Computed values

[DFT (r2SCAN)] BaSr3OTe3 (space group P4/nmm), (111) surface (remark: perhaps lowered by a distortion): surface energy per unit area = 0.37 J/m^2
[DFT (r2SCAN)] MnBe3 (20-21) surface (space group No. 194): surface energy per unit area = 2.29 J/m^2
[r2SCAN+rVV10] Po2Te3 (11-20) surface (space group No. 152): surface energy per unit area = 0.32 J/m^2
[DFT (r2SCAN)] cubic langbeinite-type K2Cd2(SO4)3 (100) surface: surface energy per unit area = 0.45 J/m^2
[DFT (r2SCAN)] GdAu3O6 (space group I41/a), (112) surface (remark: may be polar): surface energy per unit area = 1.24 J/m^2
[DFT (r2SCAN)] TaNiPt2 (112) surface (space group No. 139), spin polarization neglected: surface energy per unit area = 2.26 J/m^2
[DFT (r2SCAN)] CaGa2O4 (311) surface (space group No. 227): surface energy per unit area = 0.93 J/m^2
[DFT (r2SCAN)] BeB6C (001) surface (space group No. 12): surface energy per unit area = 2.47 J/m^2